Simulation summary

PBEsol (partly with r²SCAN force constants) + T-matrix and Boltzmann transport run on 4H-SiC in P63mc, interstitial Fe, 4H polytype, neutral, 2 unpaired electrons, 1e20 defects/cm³, averaged over directions (remark: the same calculation in r2SCAN missed its lab check; leaves out scattering by the defect's spin or reorientation; from a small supercell, whose images affect the defect strongly; rough, as its distortion may be an artifact of one k-point) finished: reduction in lattice thermal conductivity at 300 K = 64 %, thermal resistivity increment ΔW (300 K) = 4.3 m K/kW
PBEsol (partly with r²SCAN force constants) + T-matrix and Boltzmann transport run on carbon in Fd-3m, substitutional barium atom (Ba_C), N_defect = 1E+20 cm-3, zero defect charge (remark: the same calculation in r2SCAN missed its lab check; from a small supercell, whose images affect the defect strongly) finished: reduction in lattice thermal conductivity at 300 K = 84 %, thermal resistivity increment ΔW (300 K) = 2.3 m K/kW